Calculated properties

When a (010) slab of ordered Mg$_{0.25}$Zn$_{0.75}$O (Cm) (film 4.9 angstroms in thickness) is calculated with HSE06@PBE, the CBM depth below vacuum is 3.65 eV.
We ran PBE+D2 on an ultrathin sheet of Sb$_{2}$Se$_{3}$ (Pnma) (1-layer) and found that its CBM depth below vacuum is 4.35 eV. Experimentally, Sb2Se3 (Pnma) has an electron affinity of 4.15 eV.
We ran PBE on an ultrathin sheet of WSSe (P-3m1) (3 ML) (remark: doubtful) and found that its CBM depth below vacuum is 4.28 eV.
We ran HSE06 on an ultrathin sheet of Ge$_{3}$H (Br substitution at the outermost H sites) and found that its CBM depth below vacuum is 4.91 eV.
We ran PBE on a (11-20) slab of Pb$_{3}$SeTe$_{2}$ (P-3m1) (film 9.1 angstroms in thickness) and found that its CBM depth below vacuum is 3.82 eV.
We ran B3LYP on a sheet of MnZnCl4 (C2/m) (1 layer) and found that its CBM depth below vacuum is 3.40 eV.
When an ultrathin sheet of GeSb$_{2}$S$_{2}$Te$_{2}$ (R3m) (1-layer) is calculated with HSEsol (remark: doubtful: the step to a band edge, which was taken from another method's bands, may not hold here), the CBM depth below vacuum is 4.24 eV.
When a (0001) surface slab of Si$_{3}$N$_{4}$ (≈7-Å-thick layer) is calculated with PBEsol, the CBM depth below vacuum is 3.92 eV.